DFT results

Sn2Zn3O5 [Imm2] by DFT-r2SCAN => hole mass (harmonic mean over directions) 1.028 m_e
orthorhombic tridymite (SiO2) [C222_1, #20] by PBE+U (remark: doubtful) => hole mass (harmonic mean over directions) 2.215 m_e
NbTaLi2O6 [R3, #146], (0001) biaxial strain, ε = +2.4% by LAK => hole mass (harmonic mean over directions) 2.209 m_e, energy relative to the unstrained cell 7.289 meV/atom, mean in-plane stress, positive in tension 5.023 GPa
AgNaSe [P4/nmm, #129] by rev-vdW-DF2 (remark: doubtful: the gap is so narrow that the bands may be inverted) => hole mass (harmonic mean over directions) 0.151 m_e
Sn2SiGeO8 [Pmmm, #47] by AM05 => hole mass (harmonic mean over directions) 1.779 m_e
MgTiO3 [R-3], on the lattice of MgSnO3 by GLLB-SC (remark: doubtful) => hole mass (harmonic mean over directions) 2.418 m_e
SrPbHfTiO6 [Pmm2] by DFT-PBEsol => hole mass (harmonic mean over directions) 0.548 m_e
In2Al3BN6 [Cm], on the lattice of Ga2Al3BN6 by DFT-r2SCAN (remark: doubtful) => hole mass (harmonic mean over directions) 1.232 m_e
t-Se, applied [1-100]–[0001] shear of +6.75% by PBE+D3(BJ) => hole mass (harmonic mean over directions) 0.179 m_e, energy relative to the unstrained cell 12.07 meV/atom, shear stress 2.217 GPa [measured: unstrained Se (trigonal, P3121): hole mass 1.4 m_e (density-of-states)]
Ca2PI [R-3m, #166], +2.4% [11-20] uniaxial strain by DFT-PBE => hole mass (harmonic mean over directions) 0.703 m_e, energy relative to the unstrained cell 3.174 meV/atom, uniaxial stress, positive in tension 1.427 GPa
MgPb5S4Se2 [Amm2, #38] by DFT (LDA) => hole mass (harmonic mean over directions) 0.240 m_e
Mn2SnTiO6 [R3] by PBE+U (remark: doubtful) => hole mass (harmonic mean over directions) 2.572 m_e
Li4GeCO6 [C2, #5], at a pressure of 12 GPa by mBJ => hole mass (harmonic mean over directions) 1.886 m_e
PtCs2Br6 [Fm-3m, #225] by GLLB-SC (remark: doubtful) => hole mass (harmonic mean over directions) 1.924 m_e
ordered Sc0.75In0.25N [R-3m, #166], +1.6% [0001] uniaxial strain by WC => hole mass (harmonic mean over directions) 0.401 m_e
Ge3Si5 [Cm], -0.75% uniaxial strain along [100] by DFT-PBEsol => hole mass (harmonic mean over directions) 0.172 m_e, energy relative to the unstrained cell 0.595 meV/atom, uniaxial stress, positive in tension -1.215 GPa
CaK2H2Br2 [P4/mmm, #123] by PBE+D3(BJ) (remark: doubtful) => hole mass (harmonic mean over directions) 2.224 m_e
Bi2O2BrI [P4mm, #99] by PBE+D3 (remark: doubtful) => hole mass (harmonic mean over directions) 0.700 m_e
Al3Ga2Sb2As3 [Cm, #8] by DFT-r2SCAN => hole mass (harmonic mean over directions) 0.198 m_e
MgCdZn2O4 [Amm2], -2.4% biaxial strain in the (001) plane by PBEsol+D3(BJ) => hole mass (harmonic mean over directions) 0.460 m_e
VTaS5 [P2_1/m, #11] by DFT (LDA) => hole mass (harmonic mean over directions) 1.061 m_e
ordered In0.25Al0.75N [Pm, #6], (001) biaxial strain, ε = +4.5% by GLLB-SC => hole mass (harmonic mean over directions) 3.398 m_e
WZnO4 [P2/c, #13], (001) biaxial strain, ε = +1% by DFT-PBEsol (remark: doubtful) => hole mass (harmonic mean over directions) 2.117 m_e
ordered GaSe0.5S0.5, 2D slab, +3% equibiaxial in-plane strain by DFT-r2SCAN (remark: doubtful) => hole mass (harmonic mean over directions) 2.265 m_e